First-principles data

Crystal, Space group, System, Theory, WF [eV]
cobalt nickel silicide (CoNi2Si6), "P-3m1, no. 164", "(10-10) surface plane, 9.9 Å film", r2SCAN, 4.90
BiSb3Se6, -, "Sn atom occupying a Sb lattice site (Sn_Sb) (site 1 of 3) in a sheet, 1 in 6", r2SCAN, 5.36